| Crystal | Symmetry | System | Functional | Remark | γ_surf [J/m2] |
|---|---|---|---|---|---|
| (103) tetragonal NbAs surface | I4_1md, No. 109 | - | r2SCAN+rVV10 | - | 2.2 |
| (10-17) rhombohedral MnSn(BO3)2 surface | R-3, No. 148 | - | r2SCAN+U | - | 1.0 |
| Fe3GaSi2 | P4/mmm | (001) surface, no spin | r2SCAN meta-GGA | - | 2.4 |
| (103) tetragonal SrCu2O2 surface | I4_1/amd, No. 141 | - | r2SCAN+U | - | 0.9 |
| (100) orthorhombic Li2GeO3 surface | Cmc2_1, No. 36 | - | r2SCAN meta-GGA | - | 0.7 |
| (11-22) hexagonal BaSnGe3O9 surface | P-6c2, No. 188 | - | r2SCAN meta-GGA | - | 1.1 |
| Y2Mn5Co12 | R-3m | (11-23) surface | r2SCAN meta-GGA | - | 1.8 |
| MgMn2(PO4)2 | P21/c | (10-1) surface | r2SCAN+U | - | 0.7 |
| (113) orthorhombic Cu2CdSiTe2Se2 surface | Fmm2, No. 42 | - | r2SCAN+rVV10 | - | 0.5 |
| MgZnSn2As4 | I-4 | (103) surface | r2SCAN+rVV10 | - | 0.8 |
| SmCrO3 | Pnma | (111) surface | r2SCAN+U | may be polar | 2.0 |
| NaGeSbTe3 | P3m1 | (10-13) surface | r2SCAN+rVV10 | - | 0.4 |
| (111) orthorhombic Sc2Al3 surface | Fdd2, No. 43 | - | r2SCAN meta-GGA | - | 1.4 |
| La3BeCrS7 | P63 | (11-21) surface | r2SCAN meta-GGA | - | 0.7 |
| SrGa4O7 | C2/c | (001) surface | r2SCAN meta-GGA | - | 1.2 |
| (20-1) monoclinic NbW4 surface | C2/m, No. 12 | - | r2SCAN meta-GGA | - | 3.6 |